formula  space group  functional  result
B6 Ba1 F2 O24 Si3 Y6  P3m1, trigonal  r2SCAN  effective mass of conduction electrons within the a–b plane 1.3 m0; electron effective mass me* along the c direction 0.84 m0
C₄H₈Br₄STe  P-1, triclinic  r²SCAN+rVV10  effective electron mass at 11° to the c direction 0.95 m0; effective mass mn* for electrons 6° away from the a axis 1.1 m0; me* at 4° from the (010) plane normal 4.6 m0
Cu1 Sn1 Te3 Y1  Cmcm, orthorhombic  r²SCAN+rVV10  conduction-band effective mass along b 0.34 m0; conduction-band effective mass along a 0.40 m0; electron effective mass me* along the c direction 0.49 m0
O8 Sn3 Zn2  C2/m, monoclinic  r2SCAN  conduction-band effective mass along b 0.25 m0; effective electron mass at 4° to the c direction 0.26 m0; mn* at 4° to the bc-plane normal 0.30 m0
Ga1 Nb1 O4  C2/m, monoclinic  r2SCAN  conduction-band effective mass along b 0.75 m0; electron m* at 33° relative to the a–b plane normal 3.4 m0
Cs2NiAtO6  C2/m  r²SCAN+U  conduction-band effective mass along b 5.1 m0; electron effective mass me* along the c direction 24 m0
Fe1 K2 O8 P2  P-3, trigonal  r²SCAN+U  effective mass of conduction electrons within the a–b plane 10 m0; electron effective mass me* along the c direction 22 m0
β-BaMo₂TeO₉  -  r2SCAN  effective mass mn* for electrons 2° away from the a axis 5.3 m0; conduction-band effective mass along b 7.7 m0; electron m* at 2° relative to the a–b plane normal 25 m0
Gd3Fe4CmO12  Pm  r²SCAN+U  electron effective mass me* along the c direction 3.1 m0; conduction-band effective mass along b 12 m0; conduction-band effective mass along a 12 m0
Er3 F5 O2  Pnma, orthorhombic  r2SCAN  electron effective mass me* along the c direction 0.54 m0; conduction-band effective mass along a 0.57 m0; conduction-band effective mass along b 0.57 m0
Br8 Rb6 Sn1  R-3, rhombohedral  r²SCAN+rVV10  effective mass of conduction electrons within the a–b plane 2.4 m0; electron effective mass me* along the c direction 2.8 m0
K₂Mo₂O₅(C₂O₄)₂·2H₂O  P2₁/c, monoclinic  r²SCAN+U+rVV10  electron effective mass me* along the c direction 8.8 m0
Al1 Ca2 F1 O3  P4/nmm, tetragonal  r2SCAN  effective mass of conduction electrons within the a–b plane 0.59 m0; electron effective mass me* along the c direction 1.2 m0
Ge1 Li1 O4 Rh1  Imma, orthorhombic  r2SCAN  electron effective mass me* along the c direction 0.68 m0; conduction-band effective mass along a 0.90 m0; conduction-band effective mass along b 1.0 m0
Al2 Cl8 Na1 Tl1  R-3, rhombohedral  r²SCAN+rVV10  effective mass of conduction electrons within the a–b plane 1.7 m0; electron effective mass me* along the c direction 4.3 m0
C₈H₇CoNO₅  P-1, triclinic  r²SCAN+rVV10  effective electron mass at 10° to the c direction 32 m0
Cl8 Mg3 Tl2  C2/m, monoclinic  r²SCAN+rVV10  conduction-band effective mass along b 1.4 m0; effective electron mass at 30° to the [101] direction 1.7 m0; effective electron mass at 16° to the [10−1] direction 3.8 m0
Br4 In1 Tl3  I4/mmm, tetragonal  r²SCAN+rVV10  effective mass of conduction electrons within the a–b plane 0.31 m0; electron effective mass me* along the c direction 0.32 m0
Bi1 O12 Y6  R-3, rhombohedral  r2SCAN  effective mass of conduction electrons within the a–b plane 6.7 m0; electron effective mass me* along the c direction 11 m0
Fe1 Ni1 Sn2 Ta2  I-42d, tetragonal  r2SCAN  effective mass of conduction electrons within the a–b plane 0.76 m0; electron effective mass me* along the c direction 1.2 m0
Mn1 S4 Si1 Tl2  C2/c, monoclinic  r²SCAN+rVV10  conduction-band effective mass along b 0.98 m0; effective mass mn* for electrons 10° away from the a axis 1.4 m0; electron m* at 10° relative to the a–b plane normal 2.7 m0
C₁₆H₁₄FeN₆S₄  P-1, triclinic  r²SCAN+rVV10  effective electron mass at 7° to the [01−1] direction 2.5 m0; effective electron mass at 20° to the [1−1−1] direction 4.0 m0; effective electron mass at 23° to the [111] direction 16 m0
C₁₆H₁₂Cl₂O₂  P-1, triclinic  r²SCAN+rVV10  effective electron mass at 16° to the c direction 9.5 m0; effective electron mass at 16° to the [11−1] direction 14 m0; effective electron mass at 22° to the [1−10] direction 27 m0
Ag1 Br1 Cl4 Pb2  C2/m, monoclinic  r²SCAN+rVV10  conduction-band effective mass along b 0.41 m0; effective electron mass at 7° to the c direction 0.54 m0; mn* at 7° to the bc-plane normal 0.88 m0